{"compound": "BN", "space_group": "F-43m", "system": "(Va_B–Si_B) defect complex, charge 0, spin 1, about Cs symmetry, nucleus: B with 4 N at 1.50 to 1.58 Å, 3.09 Å from the atom with the most spin, mean of 2 alike", "method": "HSE06 hybrid DFT", "quadrupole coupling eQVzz/h of ¹¹B [MHz]": -0.58, "field-gradient asymmetry η": 0.32, "net spin on the atom (in its Voronoi cell) [electrons]": -0.007, "net s spin on the atom (in its PAW sphere) [electrons]": -0.003, "net p spin on the atom (in its PAW sphere) [electrons]": -0.011}